First-principles data

crystal & symmetry & system & theory & remark & binding energy to the dislocation (positive if they attract, Fermi level 0.72 eV above the valence band) [eV] & binding energy to the dislocation (positive if they attract, Fermi level 2.96 eV above the valence band) [eV] \\
\hline
SiC & P63mc & W on Si's site at the Si core of the basal 30° Shockley partial, 4H polytype, Burgers vector 1/3⟨1-100⟩, line along ⟨11-20⟩, glide plane (0001), core structure: glide set, with its core atoms paired along the line, one defect per 12.3 Å of line & HSE06 on r2SCAN geometries & the same calculation in r2SCAN missed its lab check in Si & 0.60 & 0.81 \\